Computed values

Task: estimate the WC result for a nanosheet of Sn2ZrSeS5 (remark: doubtful: it includes the strain energy of another functional's geometry).
Answer: mixing energy relative to isostructural ZrSn2S6 and ZrSn2Se6 sheets -5.805 meV per atom

Q: What does MACE-MPA-0+D3(BJ) (machine-learned potential) give for a sheet of ZrSn2Se3S3?
A: The mixing energy relative to isostructural ZrSn2S6 and ZrSn2Se6 sheets is -4.285 meV per atom.

Q: What does DFT (PBE) give for a sheet of ZrSn2Se5S (remark: doubtful: it includes the strain energy of another functional's geometry)?
A: The mixing energy relative to isostructural ZrSn2S6 and ZrSn2Se6 sheets is -12.05 meV per atom.